Simulation summary

We ran PBEsol on W substituting for V in VNi2Ga [I4/mmm] (1 in 8) and found that its density of states within about 0.4 eV of the Fermi level is 1.030 states/eV per atom. We ran PBEsol on the Mg_{Sn} defect in α-elemental tin (1 of 32 replaced) (remark: doubtful) and found that its density of states within about 0.4 eV of the Fermi level is 0.268 states/eV per atom. When Mo substituting for Ta (site 1 of 2) in Ta3Nb4 [I4/mmm] (1 in 15) is calculated with BEEF-vdW, the density of states within about 0.4 eV of the Fermi level is 1.386 states/eV per atom. When Co substituting for Pt in PtAu3 [Pmm2] (1 in 8) is calculated with PBEsol, the density of states within about 0.4 eV of the Fermi level is 0.523 states/eV per atom, the spin polarisation near the Fermi level is -22.55 %, the net spin moment of the cell is 2.111 μB and the largest spin moment on one atom is 1.955 μB. When LaAuAl3Ga3 [P4mm] is calculated with HSE06, the density of states within about 0.4 eV of the Fermi level is 0.198 states/eV per atom. We ran r2SCAN on the Bi_{P} defect in YCo2P2 [P-3m1] (1 of 12 replaced) and found that its density of states within about 0.4 eV of the Fermi level is 0.652 states/eV per atom. When the Y_{Mo} defect (12-fold site) in Mo3B2 [P4/mbm] (doped with 16.7% yttrium) is calculated with HSE06, the density of states within about 0.4 eV of the Fermi level is 0.374 states/eV per atom. We ran HSE06 on the Cu_{Ag}⁰ defect in AgCuZn2 [I-4m2] (36-atom host supercell) and found that its density of states within about 0.4 eV of the Fermi level is 0.178 states/eV per atom.